{"compound": "ClO⁻-mediated Ge–H bond oxidation of the SiGe model cluster GeH₂(SiH₃)–H in aqueous solution", "system": "3 extra explicit waters, c(etchant) = 1 mol/L, oxidation in one step", "method": "DLPNO-CCSD(T)/CBS//B3LYP-D4 plus ωB97M-V/SMD solvation", "remark": "this method missed its lab check", "Gibbs free energy of association of the separated reactants into the reactant complex at 25 °C [kJ mol⁻¹]": 32.3, "Gibbs energy of the transition state relative to the separated reactants (Ge-O forms, H-O forms, Ge-H breaks and O-Cl breaks, 25 °C) [kJ/mol]": 120.5, "G_rel of the product complex (25 °C, reference: infinitely separated reactants) [kJ mol⁻¹]": -311.7}
{"compound": "splitting of NbO(OH)₂-ONbO(OH)₂ (Nb₂O₅ model cluster) at the Nb–O bond by H₂O₂ (its O–O bond remaining unbroken) under aqueous conditions", "system": "3 additional explicit waters, etchant concentration 1 mol/L, via initial coordination of the entering group to the metal", "method": "ωB97M-V/C-PCM//B3LYP-D4", "remark": "this method missed its lab check; includes the metal's uptake of water; the metal may hold too few waters; forms with a further bridge, which can be much lower, were left out", "Gibbs free energy of association of the separated reactants into the reactant complex at 25 °C [kJ mol⁻¹]": -30.2, "free energy of intermediate 2, with the bond unbroken and a new non-aqua ligand on the metal centre, relative to the isolated reactants at 25 °C [kJ mol⁻¹]": -53.2, "Gibbs free energy change at 25 °C from the isolated reactants to the third transition state (transfer of hydrogen) [kJ mol⁻¹]": -48.2}
{"compound": "the aqueous oxidation of the Si-H bond of Si(OH)3-H by ClO⁻", "system": "3 further explicit waters, etchant at 1 mol/L, multistep oxidation", "method": "LC-ωPBE-D3(BJ)/SMD//B3LYP-D4", "remark": "this method missed its lab check", "Gibbs free energy of association of the separated reactants into the reactant complex at 25 °C [kJ mol⁻¹]": 11.6, "G(TS1) − G(separated reactants) for Si–O formation at 25 °C [kJ mol⁻¹]": 41.2, "Gibbs free energy of the intermediate (adduct) relative to the separated reactants at 25 °C [kJ mol⁻¹]": 39.0, "ΔG of TS2 relative to the separated reactants (H–O formation, Si–H and O–Cl cleavage, 25 °C) [kJ mol⁻¹]": 96.0, "G_rel of the product complex (25 °C, reference: infinitely separated reactants) [kJ mol⁻¹]": -419.5}
{"compound": "Si-H bond cleavage of cluster Si(GeH₃)₃-H (SiGe model) by acid hydrolysis, H₃O⁺(aq)", "system": "reactants plus 3 explicit H2O, etchant conc. 1 M, direct non-adduct route", "method": "PBE0-D3(BJ)/SMD//B3LYP-D4", "remark": "this method missed its lab check; probably too high, as the hydronium must stay beside the bond", "Gibbs free energy of association of the separated reactants into the reactant complex at 25 °C [kJ mol⁻¹]": 31.1, "Gibbs free energy of activation for Si–O bond formation, Si–H bond cleavage and 3 H transfers at 25 °C relative to the separated reactants [kJ mol⁻¹]": 134.5, "G_rel of the product complex (25 °C, reference: infinitely separated reactants) [kJ mol⁻¹]": 5.2}
{"compound": "aqueous cleavage of the Si-H bond of SiH-H on an edge of a ten-atom cage cut from silicon and capped with H, as on a (100) face (a cluster model of silicon) by acid hydrolysis with H3O⁺", "system": "reactants plus 3 explicit H2O, etchant conc. 1 M, direct non-adduct route", "method": "ωB97M-V/C-PCM//B3LYP-D4", "remark": "this method missed its lab check; probably too high, as the hydronium must stay beside the bond", "Gibbs free energy of association of the separated reactants into the reactant complex at 25 °C [kJ mol⁻¹]": 43.0, "Gibbs free energy of activation for Si–O bond formation, Si–H bond cleavage and 2 H transfers at 25 °C relative to the separated reactants [kJ mol⁻¹]": 140.6, "G_rel of the product complex (25 °C, reference: infinitely separated reactants) [kJ mol⁻¹]": -3.8}
{"compound": "the aqueous cleavage of the Si-Si bond of Si(SiH3)F2-SiH3 (a cluster model of silicon) by HF2⁻", "system": "1 further explicit water, etchant at 1 mol/L, associative path", "method": "PBE0-D3(BJ)/SMD//B3LYP-D4", "remark": "this method missed its lab check; with so few waters the separated reactants lie too high, so the etchant seems too reactive", "Gibbs free energy of association of the separated reactants into the reactant complex at 25 °C [kJ mol⁻¹]": 32.2, "relative free energy ΔG of the adduct IM1 at 25 °C (separated reactants taken as zero) [kJ mol⁻¹]": 4.0, "Gibbs free energy of TS2 (Si–Si bond cleavage) relative to the separated reactants at 25 °C [kJ mol⁻¹]": 64.2, "ΔG(separated reactants → Int2) at 25 °C, with the bond cleaved and a new substituent on the central atom [kJ mol⁻¹]": 60.0, "G_rel of the product complex (25 °C, reference: infinitely separated reactants) [kJ mol⁻¹]": -117.3}
{"compound": "oxidation of the Si-H bond in the SiGe cluster model SiH(GeH₃)(OH)-H by aqueous peracetic acid", "system": "1 M etchant, +3 explicit H2O, multi-step oxidation", "method": "r2SCAN-D4/SMD//B3LYP-D4", "remark": "this method missed its lab check", "Gibbs free energy of association of the separated reactants into the reactant complex at 25 °C [kJ mol⁻¹]": 15.1, "relative free energy ΔG of the adduct IM1 at 25 °C (separated reactants taken as zero) [kJ mol⁻¹]": 52.6, "Gibbs free energy of the second intermediate (adduct) relative to the separated reactants at 25 °C [kJ mol⁻¹]": 31.4, "Gibbs energy of the third transition state relative to the separated reactants (H-O forms, Si-H breaks, O-O breaks and 3 H transfers, 25 °C) [kJ/mol]": 55.7, "G_rel of the product complex (25 °C, reference: infinitely separated reactants) [kJ mol⁻¹]": -426.1}
{"compound": "breaking of the Si-Ge bond in a cluster model of SiGe, Si(GeH₃)(OH)₂-GeH₃, on reaction with F⁻ in the aqueous phase", "system": "associative path, 1 extra explicit water, 1 M etchant", "method": "PBE0-D3(BJ)/SMD//B3LYP-D4", "remark": "this method missed its lab check; with so few waters the separated reactants lie too high, so the etchant seems too reactive", "Gibbs free energy of association of the separated reactants into the reactant complex at 25 °C [kJ mol⁻¹]": -16.9, "G(TS1) − G(separated reactants) for Si–F formation at 25 °C [kJ mol⁻¹]": 13.2, "relative free energy ΔG of the adduct IM1 at 25 °C (separated reactants taken as zero) [kJ mol⁻¹]": -13.8, "G_rel(TS2) at 25 °C (Si–Ge bond rupture, isolated reactants = 0) [kJ mol⁻¹]": -10.8, "ΔG(separated reactants → Int2) at 25 °C, with the bond cleaved and a new substituent on the central atom [kJ mol⁻¹]": -30.2, "Gibbs free energy change at 25 °C from the isolated reactants to the third transition state (transfer of hydrogen) [kJ mol⁻¹]": -18.3}
{"compound": "attack by OH⁻(aq) on the SiON model cluster Si(OH)₃-OSi(NH₂)₃ with rupture of the Si–O bond", "system": "with 3 extra explicit water molecules and 1 M etchant, via an associative route", "method": "PBE0-D3(BJ)/SMD//B3LYP-D4", "remark": "this method missed its lab check", "Gibbs free energy of association of the separated reactants into the reactant complex at 25 °C [kJ mol⁻¹]": -14.1, "G(TS1) − G(separated reactants) for Si–O formation at 25 °C [kJ mol⁻¹]": 50.4, "Gibbs free energy of the intermediate (adduct) relative to the separated reactants at 25 °C [kJ mol⁻¹]": 17.7, "G_rel(TS2) at 25 °C (Si–O bond rupture, isolated reactants = 0) [kJ mol⁻¹]": 33.2, "G_rel of the product complex (25 °C, reference: infinitely separated reactants) [kJ mol⁻¹]": -11.9}
{"compound": "aqueous cleavage of the Ga-O bond of Ga(OH)2(H2O)-OSn(OH)3 (a cluster model of an oxide of In, Ga, Zn or Sn, such as IGZO or ITO) by acid hydrolysis with H3O⁺", "system": "reactants plus 3 explicit H2O, etchant conc. 1 M, hydrolysis route", "method": "ωB97M-V/SMD//B3LYP-D4", "remark": "this method missed its lab check; a structure keeps a stray imaginary mode; includes the metal's uptake of water; the metal may hold too few waters; forms with a further bridge, which can be much lower, were left out", "Gibbs free energy of association of the separated reactants into the reactant complex at 25 °C [kJ mol⁻¹]": -77.3}
{"compound": "the aqueous oxidation of the Zn-Te bond of Zn(OH)(H2O)2-TeH (a cluster model of ZnTe) by Br2", "system": "3 further explicit waters, etchant at 1 mol/L, multistep oxidation", "method": "ωB97M-V/C-PCM//B3LYP-D4", "remark": "this method missed its lab check; includes the metal's uptake of water; the metal may hold too few waters", "Gibbs free energy of association of the separated reactants into the reactant complex at 25 °C [kJ mol⁻¹]": -3.4, "G(TS1) − G(separated reactants) for Te–Br formation at 25 °C [kJ mol⁻¹]": 0.6, "ΔG(INT1) relative to the separated reactants, bond intact and no new ligand but water on the metal, 25 °C [kJ mol⁻¹]": -84.1, "ΔG_rel of the 2nd intermediate vs. free reactants (intact bond, cleaved oxidant, only water or nothing newly bound to the metal), 25 °C [kJ mol⁻¹]": -112.3, "Gibbs energy of the third intermediate relative to the separated reactants (with the bond whole and no new group other than water on the metal after the oxidant has split, 25 °C) [kJ/mol]": -164.2}
{"compound": "H₃O⁺-mediated Si–O bond hydrolysis in Si(OSiH₃)(OH)₂–OSiH₃ (SiO₂ cluster model) in aqueous solution", "system": "with 6 extra explicit water molecules and 1 M etchant, via an associative route", "method": "ωB97M-V/SMD//B3LYP-D4", "remark": "this method missed its lab check; probably too high, as the hydronium must stay beside the bond", "Gibbs free energy of association of the separated reactants into the reactant complex at 25 °C [kJ mol⁻¹]": 19.6, "relative free energy ΔG of the adduct IM1 at 25 °C (separated reactants taken as zero) [kJ mol⁻¹]": 70.3, "Gibbs energy ΔG of transition state 2 (transfer of hydrogen) relative to the infinitely separated reactants at 25 °C [kJ mol⁻¹]": 78.6, "Gibbs free energy of the second intermediate (adduct) relative to the separated reactants at 25 °C [kJ mol⁻¹]": 77.2, "G_rel of the product complex (25 °C, reference: infinitely separated reactants) [kJ mol⁻¹]": 37.2}
{"compound": "Ta-O bond breaking by OH⁻(aq) in Ta₂O₅ modeled as a TaO(OH)₂-OTaO(OH)₂ cluster", "system": "reactants plus 2 explicit H2O, etchant conc. 1 M, hydrolysis route", "method": "ωB97M-V/C-PCM//B3LYP-D4", "remark": "this method missed its lab check; includes the metal's uptake of water; the metal may hold too few waters; forms with a further bridge, which can be much lower, were left out", "Gibbs free energy of association of the separated reactants into the reactant complex at 25 °C [kJ mol⁻¹]": -172.6, "G_rel of the product complex (25 °C, reference: infinitely separated reactants) [kJ mol⁻¹]": -107.2}
{"compound": "Ti-O bond breaking by OH⁻(aq) in TiO₂ modeled as a Ti(OH)₃-OTi(OH)₃ cluster", "system": "reactants plus 4 explicit H2O, etchant conc. 1 M, hydrolysis route", "method": "ωB97M-V/C-PCM//B3LYP-D4", "remark": "this method missed its lab check; includes the metal's uptake of water; the metal may hold too few waters; forms with a further bridge, which can be much lower, were left out", "Gibbs free energy of association of the separated reactants into the reactant complex at 25 °C [kJ mol⁻¹]": -57.9, "Gibbs energy of the activated complex for titanium–oxygen bond rupture minus that of the isolated reactants at 25 °C [kJ mol⁻¹]": -20.9, "G_rel of the product complex (25 °C, reference: infinitely separated reactants) [kJ mol⁻¹]": -24.4}
{"compound": "Si–Si bond oxidation by ClO⁻ in water at a SiH(OH)-Si edge site of the H-capped Si10 cage cluster modeling Si(100)", "system": "1 M etchant, +3 explicit H2O, multi-step oxidation", "method": "PBE0-D3(BJ)/SMD//B3LYP-D4", "remark": "this method missed its lab check", "Gibbs free energy of association of the separated reactants into the reactant complex at 25 °C [kJ mol⁻¹]": 12.5, "G(TS1) − G(separated reactants) for Si–O formation at 25 °C [kJ mol⁻¹]": 42.1, "Gibbs free energy of the intermediate (adduct) relative to the separated reactants at 25 °C [kJ mol⁻¹]": 30.5, "Gibbs energy of the second transition state relative to the separated reactants (Si-O forms, Si-Si breaks and O-Cl breaks, 25 °C) [kJ/mol]": 38.1, "G_rel of the product complex (25 °C, reference: infinitely separated reactants) [kJ mol⁻¹]": -439.0}
{"compound": "cleavage of the Si–Si bond in the Si cluster model SiH₂(SiH₃)-SiH₃ by aqueous OH⁻", "system": "no further explicit waters, etchant at 1 mol/L, associative path", "method": "LC-ωPBE-D3(BJ)/SMD//B3LYP-D4", "remark": "this method missed its lab check; with so few waters the separated reactants lie too high, so the etchant seems too reactive", "Gibbs free energy of association of the separated reactants into the reactant complex at 25 °C [kJ mol⁻¹]": 16.6, "G(TS1) − G(separated reactants) for Si–O formation at 25 °C [kJ mol⁻¹]": 33.7, "relative free energy ΔG of the adduct IM1 at 25 °C (separated reactants taken as zero) [kJ mol⁻¹]": -7.4, "ΔG(separated reactants → Int2) at 25 °C, with the bond cleaved and a new substituent on the central atom [kJ mol⁻¹]": -6.8, "Gibbs free energy change at 25 °C from the isolated reactants to the third transition state (transfer of hydrogen) [kJ mol⁻¹]": 0.5, "G_rel of the product complex (25 °C, reference: infinitely separated reactants) [kJ mol⁻¹]": -77.1}
{"compound": "the aqueous cleavage of the Si-N bond of Si(CH3)3-NHSiH3 (a cluster model of SiCN) by HF with HCl", "system": "3 further explicit waters, etchant at 1 mol/L, its parts already together, direct path with no adduct", "method": "r2SCAN-D4/SMD//B3LYP-D4", "remark": "this method missed its lab check", "Gibbs free energy of association of the separated reactants into the reactant complex at 25 °C [kJ mol⁻¹]": -12.8, "Gibbs energy of activation Δ‡G with respect to the separate reactants (Si-F forms as Si-N breaks, transfer of 2 H, T = 25 °C) [kJ mol⁻¹]": 25.9, "G_rel of the product complex (25 °C, reference: infinitely separated reactants) [kJ mol⁻¹]": -57.1}
{"compound": "reaction of HF in water that breaks the Si-O bond of Si(CH₂CH₂CF₃)(CH₃)₂-OSiH₃ (cluster model of a silylated oxide or low-k film)", "system": "with 3 extra explicit water molecules and 1 M etchant, via an associative route", "method": "r2SCAN-D4/SMD//B3LYP-D4", "remark": "this method missed its lab check", "Gibbs free energy of association of the separated reactants into the reactant complex at 25 °C [kJ mol⁻¹]": 26.8, "Gibbs free energy of the intermediate (adduct) relative to the separated reactants at 25 °C [kJ mol⁻¹]": 102.3, "G_rel of the product complex (25 °C, reference: infinitely separated reactants) [kJ mol⁻¹]": 20.9}
{"compound": "the aqueous cleavage of the Si-O bond of Si(OH)3-OH by water (helped by acetic acid)", "system": "3 further explicit waters, etchant at 1 mol/L, associative path", "method": "PBE0-D3(BJ)/SMD//B3LYP-D4", "remark": "this method missed its lab check", "Gibbs free energy of association of the separated reactants into the reactant complex at 25 °C [kJ mol⁻¹]": 7.8, "free energy of activation from the separated reactants to the first transition state at 25 °C (Si–O bond formation with 2 hydrogen transfers) [kJ mol⁻¹]": 64.8, "Gibbs free energy of the intermediate (adduct) relative to the separated reactants at 25 °C [kJ mol⁻¹]": 53.1, "G_rel(TS2) at 25 °C (Si–O bond rupture, isolated reactants = 0) [kJ mol⁻¹]": 56.2, "G_rel of the product complex (25 °C, reference: infinitely separated reactants) [kJ mol⁻¹]": 10.9}
{"compound": "aqueous-phase Si–C scission by NH₂O⁻ in the Si(OH)₂F-CH₂SiH₃ cluster model of SiC or SiCO", "system": "with 3 extra explicit water molecules and 1 M etchant, via an associative route", "method": "LC-ωPBE-D3(BJ)/SMD//B3LYP-D4", "remark": "this method missed its lab check", "Gibbs free energy of association of the separated reactants into the reactant complex at 25 °C [kJ mol⁻¹]": -33.3, "free energy of activation from the separated reactants to the first transition state at 25 °C (Si–O bond formation with 2 hydrogen transfers) [kJ mol⁻¹]": 32.4, "relative free energy ΔG of the adduct IM1 at 25 °C (separated reactants taken as zero) [kJ mol⁻¹]": -7.8, "G_rel(TS2) at 25 °C (Si–O bond making, isolated reactants = 0) [kJ mol⁻¹]": 56.7, "Gibbs free energy of the second intermediate (adduct) relative to the separated reactants at 25 °C [kJ mol⁻¹]": 44.0, "ΔG of TS3 relative to separated reactants (Si–C bond breaking, H transfer, 25 °C) [kJ mol⁻¹]": 110.4}
{"compound": "breaking of the Si-O bond in a cluster model of SiO₂, Si(OH)₂F-OSiH₃, on reaction with F⁻ in the aqueous phase", "system": "with 2 extra explicit water molecules and 1 M etchant, via an associative route", "method": "ωB97M-V/SMD//B3LYP-D4", "remark": "this method missed its lab check", "Gibbs free energy of association of the separated reactants into the reactant complex at 25 °C [kJ mol⁻¹]": -3.9, "G(TS1) − G(separated reactants) for Si–F formation at 25 °C [kJ mol⁻¹]": 2.8, "Gibbs free energy of the intermediate (adduct) relative to the separated reactants at 25 °C [kJ mol⁻¹]": -15.5, "G_rel(TS2) at 25 °C (Si–O bond rupture, isolated reactants = 0) [kJ mol⁻¹]": 39.4, "G_rel of the product complex (25 °C, reference: infinitely separated reactants) [kJ mol⁻¹]": -4.0}
{"compound": "aqueous-phase Si–C scission by HF₂⁻ in the SiF₃-CH₂CH₂SiH₃ cluster model of SiC or SiCO", "system": "with 3 extra explicit water molecules and 1 M etchant, via an associative route", "method": "r2SCAN-D4/SMD//B3LYP-D4", "remark": "this method missed its lab check", "Gibbs free energy of association of the separated reactants into the reactant complex at 25 °C [kJ mol⁻¹]": 29.3, "G(TS1) − G(separated reactants) for Si–F formation at 25 °C [kJ mol⁻¹]": 30.7, "relative free energy ΔG of the adduct IM1 at 25 °C (separated reactants taken as zero) [kJ mol⁻¹]": -0.9, "G(TS2) − G(separated reactants) for the Si–F bond-forming and H-transfer step at 25 °C [kJ mol⁻¹]": 27.0, "Gibbs free energy of the second intermediate (adduct) relative to the separated reactants at 25 °C [kJ mol⁻¹]": 19.5, "ΔG of TS3 relative to separated reactants (Si–C bond breaking, H transfer, 25 °C) [kJ mol⁻¹]": 90.0}
{"compound": "the aqueous cleavage of the Si-O bond of Si(OH)3-OH by H3PO4", "system": "6 further explicit waters, etchant at 1 mol/L, associative path", "method": "ωB97M-V/SMD//B3LYP-D4", "remark": "this method missed its lab check", "Gibbs free energy of association of the separated reactants into the reactant complex at 25 °C [kJ mol⁻¹]": 26.1, "G(TS1) − G(separated reactants) for Si–O formation at 25 °C [kJ mol⁻¹]": 63.5, "relative free energy ΔG of the adduct IM1 at 25 °C (separated reactants taken as zero) [kJ mol⁻¹]": 56.9, "Gibbs energy ΔG of transition state 2 (transfer of hydrogen) relative to the infinitely separated reactants at 25 °C [kJ mol⁻¹]": 66.2, "Gibbs free energy of the second intermediate (adduct) relative to the separated reactants at 25 °C [kJ mol⁻¹]": 52.8, "ΔG‡ for Si-O bond cleavage via TS3 measured from the separated reactants at 25 °C [kJ mol⁻¹]": 63.8}
{"compound": "aqueous-phase oxidation of GeH₂(OH)-SiH₃ (a cluster representing SiGe) at the Ge-Si bond by the ClO⁻ ion", "system": "1 M etchant, +3 explicit H2O, multi-step oxidation", "method": "ωB97M-V/SMD//B3LYP-D4", "remark": "this method missed its lab check", "Gibbs free energy of association of the separated reactants into the reactant complex at 25 °C [kJ mol⁻¹]": 23.3, "Gibbs free energy of the intermediate (adduct) relative to the separated reactants at 25 °C [kJ mol⁻¹]": 32.7, "ΔG of TS2 relative to the separated reactants (Si–O formation, Ge–Si and O–Cl cleavage, 25 °C) [kJ mol⁻¹]": 45.5, "G_rel of the product complex (25 °C, reference: infinitely separated reactants) [kJ mol⁻¹]": -412.2}
{"compound": "Si(NH₂)₃-N(SiH₃)₂ + H₂O₂ (O-O intact) in aqueous solution, Si-N bond cleavage (silicon nitride cluster model)", "system": "with 3 extra explicit water molecules and 1 M etchant, via an associative route", "method": "ωB97M-V/SMD//B3LYP-D4", "remark": "this method missed its lab check", "Gibbs free energy of association of the separated reactants into the reactant complex at 25 °C [kJ mol⁻¹]": 16.3, "G(TS1) − G(separated reactants) for Si–O formation at 25 °C [kJ mol⁻¹]": 54.4, "relative free energy ΔG of the adduct IM1 at 25 °C (separated reactants taken as zero) [kJ mol⁻¹]": -3.2, "Gibbs energy ΔG of transition state 2 (transfer of hydrogen) relative to the infinitely separated reactants at 25 °C [kJ mol⁻¹]": 21.6, "Gibbs free energy of the second intermediate (adduct) relative to the separated reactants at 25 °C [kJ mol⁻¹]": 5.4, "free energy of the third transition state (Si–O bond forming, hydrogen transfer) with respect to the isolated reactants at 25 °C [kJ mol⁻¹]": 44.1}
{"compound": "breaking of the Si-O bond in SiF₃-OAl(OH)₃⁻ by HF₂⁻ in aqueous solution, with the anion as a cluster model of a silicate of Al", "system": "with 3 extra explicit water molecules and 1 M etchant, via an associative route", "method": "LC-ωPBE-D3(BJ)/SMD//B3LYP-D4", "remark": "this method missed its lab check; continuum solvation is poor at so high a charge; includes the metal's uptake of water; the metal may hold too few waters; forms with a further bridge, which can be much lower, were left out", "Gibbs free energy of association of the separated reactants into the reactant complex at 25 °C [kJ mol⁻¹]": 23.8, "G(TS1) − G(separated reactants) for Si–F formation at 25 °C [kJ mol⁻¹]": 41.1, "relative free energy ΔG of the adduct IM1 at 25 °C (separated reactants taken as zero) [kJ mol⁻¹]": 3.6, "G(TS2) − G(separated reactants) for the Si–O bond-forming and H-transfer step at 25 °C [kJ mol⁻¹]": 30.4, "Gibbs free energy of the second intermediate (adduct) relative to the separated reactants at 25 °C [kJ mol⁻¹]": 2.8, "Gibbs free energy change at 25 °C from the isolated reactants to the third transition state (transfer of hydrogen) [kJ mol⁻¹]": 7.3}
{"compound": "the aqueous cleavage of the Si-O bond of Si(OH)3-OH by water (helped by NH3)", "system": "3 further explicit waters, etchant at 1 mol/L, associative path", "method": "ωB97M-V/SMD//B3LYP-D4", "remark": "this method missed its lab check", "Gibbs free energy of association of the separated reactants into the reactant complex at 25 °C [kJ mol⁻¹]": 22.6, "G(TS1) − G(separated reactants) for Si–O formation at 25 °C [kJ mol⁻¹]": 58.3, "relative free energy ΔG of the adduct IM1 at 25 °C (separated reactants taken as zero) [kJ mol⁻¹]": 54.4, "Gibbs free energy of the second intermediate (adduct) relative to the separated reactants at 25 °C [kJ mol⁻¹]": 44.4, "free energy of adduct intermediate IM3 with respect to the isolated reactants at 25 °C [kJ mol⁻¹]": 54.8, "relative Gibbs energy of TS4 (Si-O bond breaking, 25 °C, separated reactants set to zero) [kJ mol⁻¹]": 59.6}
{"compound": "wet-etch step in which H₂SO₄ in water breaks the Mo-O bond of the MoO₃ cluster model MoO₂(OH)-OMoO₂OH", "system": "pathway with the new ligand coordinating to the metal first, 3 additional explicit waters, preformed etchant complex at 1 mol/L", "method": "r2SCAN-D4/SMD//B3LYP-D4", "remark": "this method missed its lab check; includes the metal's uptake of water; the metal may hold too few waters; forms with a further bridge, which can be much lower, were left out", "Gibbs free energy of association of the separated reactants into the reactant complex at 25 °C [kJ mol⁻¹]": -3.9, "G(TS1) − G(separated reactants) for Mo–O formation at 25 °C [kJ mol⁻¹]": 17.1, "G_rel of the 1st intermediate (intact bond, new metal-bound group other than H2O, T = 25 °C, referenced to separated reactants) [kJ mol⁻¹]": -2.9, "Gibbs energy ΔG of transition state 2 (transfer of hydrogen) relative to the infinitely separated reactants at 25 °C [kJ mol⁻¹]": 17.7, "free energy of intermediate 2, with the bond unbroken and a new non-aqua ligand on the metal centre, relative to the isolated reactants at 25 °C [kJ mol⁻¹]": 15.8, "ΔG‡ for Mo-O bond cleavage via TS3 measured from the separated reactants at 25 °C [kJ mol⁻¹]": 37.1}
{"compound": "the aqueous cleavage of the Si-H bond of Si(SiH3)2(OH)-H (a cluster model of silicon) by NH2O⁻", "system": "3 further explicit waters, etchant at 1 mol/L, associative path", "method": "ωB97M-V/SMD//B3LYP-D4", "remark": "this method missed its lab check", "Gibbs free energy of association of the separated reactants into the reactant complex at 25 °C [kJ mol⁻¹]": -19.6, "relative Gibbs energy of TS1 (Si-O bond forming and H transfer, 25 °C, separated reactants taken as zero) [kJ mol⁻¹]": 8.9, "Gibbs free energy of the intermediate (adduct) relative to the separated reactants at 25 °C [kJ mol⁻¹]": -15.1, "Gibbs free energy of TS2 (Si–H cleavage and 2 H transfers) relative to the separated reactants at 25 °C [kJ mol⁻¹]": 34.3, "G_rel of the product complex (25 °C, reference: infinitely separated reactants) [kJ mol⁻¹]": -88.0}
{"compound": "the aqueous cleavage of the Si-N bond of SiF2-NH in the ring SiF2NH(SiH2NH) (a cluster model of silicon nitride) by H3PO4", "system": "3 further explicit waters, etchant at 1 mol/L, associative path", "method": "ωB97M-V/C-PCM//B3LYP-D4", "remark": "this method missed its lab check", "Gibbs free energy of association of the separated reactants into the reactant complex at 25 °C [kJ mol⁻¹]": 27.8, "relative free energy ΔG of the adduct IM1 at 25 °C (separated reactants taken as zero) [kJ mol⁻¹]": 21.7, "G(TS2, 2 H transfers) − G(separated reactants) at 25 °C [kJ mol⁻¹]": 29.3, "Gibbs free energy of the second intermediate (adduct) relative to the separated reactants at 25 °C [kJ mol⁻¹]": -56.7, "Gibbs free energy change at 25 °C from the isolated reactants to the third transition state (transfer of hydrogen) [kJ mol⁻¹]": -32.6, "free energy of adduct intermediate IM3 with respect to the isolated reactants at 25 °C [kJ mol⁻¹]": -31.5}
{"compound": "aqueous cleavage of the Si-Si bond of SiH(OH)-SiH2 in the ring SiH(OH)(SiH2)5 (a cluster model of amorphous silicon) by water", "system": "direct reaction in pure water with 3 more waters included explicitly, no intermediate adduct", "method": "r2SCAN-D4/SMD//B3LYP-D4", "remark": "this method missed its lab check", "Gibbs free energy of association of the separated reactants into the reactant complex at 25 °C [kJ mol⁻¹]": 8.0, "Gibbs free energy of TS1 (Si–O formation, Si–Si cleavage and H transfer) relative to the separated reactants at 25 °C [kJ mol⁻¹]": 87.7, "relative Gibbs energy ΔG of the intermediate (bond cleaved, incoming group bound to the central atom, 25 °C, separated reactants as zero) [kJ mol⁻¹]": 69.7, "G(TS2, 2 H transfers) − G(separated reactants) at 25 °C [kJ mol⁻¹]": 62.2, "G_rel of the product complex (25 °C, reference: infinitely separated reactants) [kJ mol⁻¹]": -68.7}
{"compound": "acid attack by aqueous H₃O⁺ on GeH₃-OH that hydrolyzes its Ge-O bond", "system": "with 3 extra explicit water molecules and 1 M etchant, via an associative route", "method": "ωB97M-V/SMD//B3LYP-D4", "remark": "this method missed its lab check", "Gibbs free energy of association of the separated reactants into the reactant complex at 25 °C [kJ mol⁻¹]": 20.9, "relative Gibbs energy of TS1 (Ge-O bond forming and H transfer, 25 °C, separated reactants taken as zero) [kJ mol⁻¹]": 31.4, "Gibbs free energy of the intermediate (adduct) relative to the separated reactants at 25 °C [kJ mol⁻¹]": 23.3, "ΔG(TS2, Ge–O cleavage + H transfer) vs. separated reactants at 25 °C [kJ mol⁻¹]": 34.2, "G_rel of the product complex (25 °C, reference: infinitely separated reactants) [kJ mol⁻¹]": 21.3}